Task: estimate the LDA (VWN) result for Mg4ZnO5 (R-3m) (at 12 GPa).
Answer: calculated smallest direct gap 3.923 eV

Task: estimate the DFT (r2SCAN) result for tetragonal Rb2ZrBr5I (#107).
Answer: calculated smallest direct gap 2.631 eV